Ca0.267In0.733Te (space group Fm-3m, No. 225), disordered solid solution by r²SCAN+rVV10 -> atomic volume 30.6 Å³ per atom
Y5Ge0.75Ga2.25 (space group P63/mcm, No. 193), disordered solid solution by r2SCAN -> atomic volume 26.1 Å³ per atom
LaYRu intermetallic (space group I4mm, No. 107) by r²SCAN+rVV10 -> atomic volume 26.9 Å³ per atom
PbTe0.886Se0.114 (space group Fm-3m), random alloy by r²SCAN+rVV10 -> atomic volume 33.6 Å³ per atom